Within DFT (r2SCAN), hexagonal BeRhLu [P6₃/mmc, no. 194] is found to have a net magnetic moment μ of 0.00 μB/atom.